First-principles data

According to r²SCAN with spin–orbit coupling, triclinic C<sub>30</sub>H<sub>22</sub>Br<sub>8</sub>Cd<sub>2</sub>N<sub>4</sub>O<sub>12</sub> (P-1, triclinic) has a VB spin splitting of 0.00 meV, a valence-band spin-splitting coefficient α of 0.00 eV Å, a conduction-band spin splitting of 0.00 meV and a conduction-band spin-splitting coefficient α of 0.00 eV Å.
According to r²SCAN+rVV10, tetragonal Fr<sub>2</sub>SeI<sub>4</sub> (I4/mmm, tetragonal) has a principal component of the electric field gradient at the francium site of -6.79 ×10²¹ V/m², a Fr quadrupolar asymmetry parameter η<sub>Q</sub> of 0.00, a principal component of the electric field gradient at the selenium site of -89.4 ×10²¹ V/m², a Se quadrupolar asymmetry parameter η<sub>Q</sub> of 0.00, a principal component of the electric field gradient at the iodine site of 59.4 ×10²¹ V/m² and an I quadrupolar asymmetry parameter η<sub>Q</sub> of 0.04.
According to r²SCAN+U, double perovskite Ba<sub>2</sub>MnMoO<sub>6</sub> has a B<sub>0</sub> of 133 GPa.
At the DFT (r2SCAN) level, tetragonal intermetallic NbNi<sub>3</sub>Ga<sub>2</sub> (P4/mmm, tetragonal) shows a real dielectric function ε<sub>1</sub>(633 nm) of 0.34 and an imaginary permittivity ε″ at 633 nm of 11.